| Compound | Symmetry | Case | Theory | Remark | Result |
|---|---|---|---|---|---|
| Li and Hf co-doped wurtzite AlN (8.33% and 16.7% of cation sites, respectively) | - | cell and ions relaxed to zero stress, single Al36Hf8Li4N48 SQS cell | r2SCAN | the same calculation in HSE06 missed its lab check | calculated band gap (counting any defect levels) 1.99 eV |
| orthorhombic ZrSi2 | Cmcm, No. 63 | off-center Cu on the Zr site | LAK + defect scattering theory | not checked against measurements | residual resistivity in the dilute limit (averaged over directions) 40.1 μΩ cm per at.% |